First-principles data

compound, space group, case, functional, max. long-lived d moment (PM state) [μB], largest unscreened (instantaneous) d-shell local moment [μB]
Ta3MoSi2C6, P3m1, "neutral Ta vacancy (site 1 of 3), 48-atom cell", PBEsol+DMFT, 0.276, 1.754